Simulation summary

DFT-r2SCAN gives BiInCa4 in P4/mmm a shortest Ca–In bond length of 3.24 Å and a shortest Ca–Bi bond length of 3.35 Å. DFT-r2SCAN predicts that Pd2Co3La8 in C2/m has a shortest La–Co bond length of 2.67 Å and a shortest La–Pd bond length of 2.97 Å. DFT-r2SCAN predicts that FeRh6Ir in P4/mmm has a shortest Fe–Rh bond length of 2.68 Å, a shortest Rh–Ir bond length of 2.68 Å and a smallest rhodium–rhodium separation d_min of 2.68 Å. r2SCAN+rVV10 predicts that Ca2AcPaSb4 in P2/m has a shortest Pa–Sb bond length of 3.06 Å, a shortest Ca–Sb bond length of 3.14 Å and a shortest Ac–Sb bond length of 3.29 Å. DFT-r2SCAN predicts that SrInSn4 in F-43m has a smallest tin–tin separation d_min of 3.13 Å, a shortest Sr–Sn bond length of 3.69 Å and a shortest In–Sn bond length of 3.70 Å. DFT-r2SCAN gives CoHoC2 in Amm2 a smallest carbon–carbon separation d_min of 1.38 Å, a shortest Co–C bond length of 1.92 Å and a shortest Ho–C bond length of 2.61 Å. DFT-r2SCAN predicts that Co2HfSc2 in Cmmm has a shortest Hf–Co bond length of 2.70 Å and a shortest Sc–Co bond length of 2.72 Å. r2SCAN+rVV10 predicts that ZnBa2AsP in Pmmn has a shortest Zn–As bond length of 2.43 Å, a shortest Zn–P bond length of 2.45 Å and a shortest Ba–As bond length of 3.28 Å. r2SCAN+U+rVV10 gives Fe2NaRbCl6 in C2/c a shortest Fe–Cl bond length of 2.27 Å, a shortest Na–Cl bond length of 2.75 Å and a shortest Rb–Cl bond length of 3.28 Å. r2SCAN+rVV10 gives C10H9F3N2O in P2_1 a shortest H–O bond length of 0.99 Å, a shortest H–N bond length of 1.02 Å, a shortest C–H bond length of 1.08 Å, a shortest C–N bond length of 1.29 Å, a shortest C–F bond length of 1.34 Å and a smallest carbon–carbon separation d_min of 1.39 Å. DFT-r2SCAN gives SrMg4Sn2 in P42/mnm a shortest Mg–Sn bond length of 2.94 Å and a shortest Sr–Sn bond length of 3.55 Å. r2SCAN+rVV10 gives C6H17AsN2O5 in P-1 a shortest H–O bond length of 0.99 Å, a shortest H–N bond length of 1.07 Å, a shortest C–H bond length of 1.09 Å, a shortest C–N bond length of 1.47 Å and a shortest As–O bond length of 1.65 Å. DFT-r2SCAN predicts that Sc2Mn12P7 in P-6 has a shortest Mn–P bond length of 2.29 Å and a shortest Sc–P bond length of 2.76 Å. DFT-r2SCAN predicts that In4Ag4Ba in P4_2/nmc has a smallest silver–silver separation d_min of 2.78 Å, a shortest Ag–In bond length of 2.80 Å and a shortest Ba–Ag bond length of 3.64 Å. r2SCAN+rVV10 predicts that AuHI in Fmmm has a shortest Au–H bond length of 1.73 Å and a shortest Au–I bond length of 2.73 Å. r2SCAN+rVV10 predicts that Ti2VTe6 in C2/m has a shortest Ti–Te bond length of 2.73 Å and a shortest V–Te bond length of 2.74 Å. DFT-r2SCAN predicts that AlAuLa in Pnma has a shortest Au–Al bond length of 2.70 Å and a shortest La–Au bond length of 3.14 Å. DFT-r2SCAN predicts that Rh2Ni5Cr5 in C2/m has a smallest chromium–chromium separation d_min of 2.51 Å, a smallest nickel–nickel separation d_min of 2.53 Å, a shortest Cr–Rh bond length of 2.54 Å and a shortest Ni–Rh bond length of 2.56 Å. DFT-r2SCAN predicts that VTi3S4 in P2/m has a shortest V–S bond length of 2.47 Å and a shortest Ti–S bond length of 2.48 Å. DFT-r2SCAN predicts that ThSiH in Cmcm has a shortest Th–H bond length of 2.42 Å and a smallest silicon–silicon separation d_min of 2.43 Å. DFT-r2SCAN predicts that Ga2BaSi2 in Pnma has a shortest Ga–Si bond length of 2.48 Å and a shortest Ba–Si bond length of 3.30 Å. DFT-r2SCAN gives Ag2AlSbS4 in P1 a shortest Al–S bond length of 2.20 Å, a shortest Sb–S bond length of 2.52 Å and a shortest Ag–S bond length of 2.53 Å. DFT-r2SCAN predicts that Ir3Ni2Co3 in C2/m has a shortest Co–Ni bond length of 2.51 Å, a smallest nickel–nickel separation d_min of 2.51 Å, a shortest Co–Ir bond length of 2.56 Å and a shortest Ni–Ir bond length of 2.56 Å. r2SCAN+U predicts that PuPdNiO6 in P-31c has a shortest Pd–O bond length of 2.01 Å, a shortest Pu–O bond length of 2.07 Å and a shortest Ni–O bond length of 2.08 Å. DFT-r2SCAN gives ZrCuSiAs-type MnLaAsO in P4/nmm a shortest La–O bond length of 2.38 Å and a shortest Mn–As bond length of 2.55 Å. r2SCAN+rVV10 predicts that BaCa2SnBr8 in P2/m has a shortest Ca–Br bond length of 2.88 Å, a shortest Sn–Br bond length of 2.95 Å and a shortest Ba–Br bond length of 3.17 Å. r2SCAN+rVV10 predicts that InMgTbCl6 in P-31c has a shortest Mg–Cl bond length of 2.51 Å, a shortest Tb–Cl bond length of 2.65 Å and a shortest In–Cl bond length of 3.14 Å. DFT-r2SCAN predicts that GaIn5Sr6 in Cmmm has a shortest Sr–Ga bond length of 3.43 Å and a shortest Sr–In bond length of 3.46 Å. DFT-r2SCAN gives Ni5AuAl4 in P4/mmm a shortest Ni–Al bond length of 2.43 Å and a shortest Ni–Au bond length of 2.68 Å. r2SCAN+rVV10 gives RbAs2Se4 in P-1 a shortest As–Se bond length of 2.38 Å, a smallest selenium–selenium separation d_min of 2.41 Å and a shortest Rb–Se bond length of 3.41 Å. DFT-r2SCAN gives RhAc4LiO8 in Cmmm a shortest Rh–O bond length of 1.98 Å, a shortest Li–O bond length of 2.17 Å and a shortest Ac–O bond length of 2.47 Å. r2SCAN+U predicts that Ce2AcUO8 in Pmmm has a shortest U–O bond length of 2.19 Å, a shortest Ce–O bond length of 2.32 Å and a shortest Ac–O bond length of 2.51 Å.